Computed values

With HISS, we obtain for low-density amorphous InGaZnO<sub>4</sub> (5.53 g/cm³) with an O vacancy (168-atom sample no. 1, Fermi level at the conduction band minimum, against ½O2) (remark: a learned potential made the glass; not checked against measurements) an E<sub>f</sub> + E<sub>m</sub> (lowest formation energy, long-range migration barrier), q = +2 of 4.99 eV.